## AgCO2F2 [P21/c], start: HSE06
G0W0@HSE06 results
band gap by G0W0 from HSE06: 4.13 eV
least direct gap within one spin by G0W0 from HSE06: 4.22 eV
splitting of the conduction edge between the spins by G0W0 from HSE06: 0.00 eV
splitting of the valence edge between the spins by G0W0 from HSE06: 0.00 eV

## Cu2ZnMn(AsO4)2 [C2/m], start: HSE06
G0W0@HSE06 results
band gap by G0W0 from HSE06: 2.09 eV
least direct gap within one spin by G0W0 from HSE06: 2.20 eV
splitting of the conduction edge between the spins by G0W0 from HSE06: 0.00 eV
splitting of the valence edge between the spins by G0W0 from HSE06: 0.00 eV

## Li2MgIn2VO6 [C2/m], start: HSE06
G0W0@HSE06 results
band gap by G0W0 from HSE06: 2.22 eV
least direct gap within one spin by G0W0 from HSE06: 2.29 eV
splitting of the conduction edge between the spins by G0W0 from HSE06: 0.00 eV
splitting of the valence edge between the spins by G0W0 from HSE06: 0.00 eV

## Ni6CrO8 [Fm-3m], start: HSE06
G0W0@HSE06 results
band gap by G0W0 from HSE06: 2.53 eV
least direct gap within one spin by G0W0 from HSE06: 2.55 eV
splitting of the conduction edge between the spins by G0W0 from HSE06: 1.23 eV
splitting of the valence edge between the spins by G0W0 from HSE06: 0.03 eV

## FeVO3 [P21/c], start: HSE06
G0W0@HSE06 results
band gap by G0W0 from HSE06: 1.67 eV
least direct gap within one spin by G0W0 from HSE06: 1.69 eV
splitting of the conduction edge between the spins by G0W0 from HSE06: 1.78 eV
splitting of the valence edge between the spins by G0W0 from HSE06: 1.75 eV

## Cu3CdMnAsO6 [C2], start: HSE06
G0W0@HSE06 results
band gap by G0W0 from HSE06: 2.37 eV
least direct gap within one spin by G0W0 from HSE06: 2.46 eV
splitting of the conduction edge between the spins by G0W0 from HSE06: 0.00 eV
splitting of the valence edge between the spins by G0W0 from HSE06: 0.00 eV

## Mg5VO6 [C2/m], start: HSE06
G0W0@HSE06 results
band gap by G0W0 from HSE06: 4.42 eV
least direct gap within one spin by G0W0 from HSE06: 4.55 eV
splitting of the conduction edge between the spins by G0W0 from HSE06: 0.00 eV
splitting of the valence edge between the spins by G0W0 from HSE06: 0.00 eV

## HgNi2O3 [R-3m], start: HSE06
G0W0@HSE06 results
band gap by G0W0 from HSE06: 1.91 eV
least direct gap within one spin by G0W0 from HSE06: 2.15 eV
splitting of the conduction edge between the spins by G0W0 from HSE06: 0.00 eV
splitting of the valence edge between the spins by G0W0 from HSE06: 0.00 eV

## CuHgO2 [C2/m], start: HSE06
G0W0@HSE06 results
band gap by G0W0 from HSE06: 2.69 eV
least direct gap within one spin by G0W0 from HSE06: 2.72 eV
splitting of the conduction edge between the spins by G0W0 from HSE06: 0.00 eV
splitting of the valence edge between the spins by G0W0 from HSE06: 0.00 eV

## InMoO3 [R3c], start: HSE06
G0W0@HSE06 results
band gap by G0W0 from HSE06: 1.70 eV
least direct gap within one spin by G0W0 from HSE06: 1.87 eV
splitting of the conduction edge between the spins by G0W0 from HSE06: 0.24 eV
splitting of the valence edge between the spins by G0W0 from HSE06: 3.15 eV

## Fe2GaVO6 [R3], start: HSE06
G0W0@HSE06 results
band gap by G0W0 from HSE06: 2.22 eV
least direct gap within one spin by G0W0 from HSE06: 2.29 eV
splitting of the conduction edge between the spins by G0W0 from HSE06: 1.82 eV
splitting of the valence edge between the spins by G0W0 from HSE06: 1.76 eV

## CuMnAsO4 [Cmcm], start: HSE06
G0W0@HSE06 results
band gap by G0W0 from HSE06: 2.39 eV
least direct gap within one spin by G0W0 from HSE06: 2.98 eV
splitting of the conduction edge between the spins by G0W0 from HSE06: 0.00 eV
splitting of the valence edge between the spins by G0W0 from HSE06: 0.00 eV

## rhombohedral iron(III) fluoride, start: HSE06
G0W0@HSE06 results
band gap by G0W0 from HSE06: 7.97 eV
least direct gap within one spin by G0W0 from HSE06: 7.99 eV
splitting of the conduction edge between the spins by G0W0 from HSE06: 0.00 eV
splitting of the valence edge between the spins by G0W0 from HSE06: 0.00 eV

## NaFeCr4S8 [F-43m], start: HSE06
G0W0@HSE06 results
band gap by G0W0 from HSE06: 1.93 eV
least direct gap within one spin by G0W0 from HSE06: 2.07 eV
splitting of the conduction edge between the spins by G0W0 from HSE06: 1.32 eV
splitting of the valence edge between the spins by G0W0 from HSE06: 0.00 eV

## Fe6GeO8 [R-3], start: HSE06
G0W0@HSE06 results
band gap by G0W0 from HSE06: 2.80 eV
least direct gap within one spin by G0W0 from HSE06: 2.88 eV
splitting of the conduction edge between the spins by G0W0 from HSE06: 0.09 eV
splitting of the valence edge between the spins by G0W0 from HSE06: 0.00 eV

## Cu2CoO2 [Cccm], start: HSE06
G0W0@HSE06 results
band gap by G0W0 from HSE06: 3.03 eV
least direct gap within one spin by G0W0 from HSE06: 3.03 eV
splitting of the conduction edge between the spins by G0W0 from HSE06: 0.00 eV
splitting of the valence edge between the spins by G0W0 from HSE06: 0.00 eV